First-principles data

near-interface Si dangling bond (N3 backbonds) + CH3, Si3N4 on polar GaN, GaN(000-1)/a-Si3N4, N face, interface 2, distance 1.0 Å into a-Si3N4 by r²SCAN (remark: one site in one model; shallow levels aren't counted; a lower structure may be missing) -> stable charge across the gap of GaN 0.00 e
an O vacancy with added 2 F near the interface of SiO2 on the polar faces of GaN, 1.4 Å into the amorphous SiO2 from interface 2, the N face, (000-1), of GaN against SiO2 by HSE06 (remark: one site in one model; shallow levels aren't counted) -> stable charge across the gap of GaN 0.00 e
interstitial H in the near-interface region of the HfO2/GaN(0001) system, Ga-face (0001) GaN against a-HfO2, interface 1, 3.9 Å into the amorphous side, neighbours 1 O (charge +1) or 3 Hf (charge -1) by HSE06 (remark: one site in one model; shallow levels aren't counted; includes a wider rearrangement of the stack) -> stable charge across the gap of GaN 1 e